Calculated properties

NbV<sub>2</sub>P (space group P4<sub>2</sub>/mmc) | a learned potential, at 300 K with vibrations, on a structure that the potential relaxed and DFT didn't | volume at room temperature from a machine-learned potential including vibrational effects: 13.77 Å³ per atom
LiY<sub>2</sub>Pd<sub>2</sub> (space group P4/mbm) | a learned potential, at 300 K with vibrations, on a structure that the potential relaxed and DFT didn't | volume at room temperature from a machine-learned potential including vibrational effects: 21.79 Å³ per atom
Au<sub>2</sub>Al (space group Pnma) | a learned potential, at 300 K with vibrations, on a structure that the potential relaxed and DFT didn't | volume at room temperature from a machine-learned potential including vibrational effects: 16.15 Å³ per atom
La<sub>5</sub>Ru<sub>3</sub>Al<sub>2</sub> (space group I2<sub>1</sub>3) | a learned potential, at 300 K with vibrations, on a structure that the potential relaxed and DFT didn't | volume at room temperature from a machine-learned potential including vibrational effects: 24.60 Å³ per atom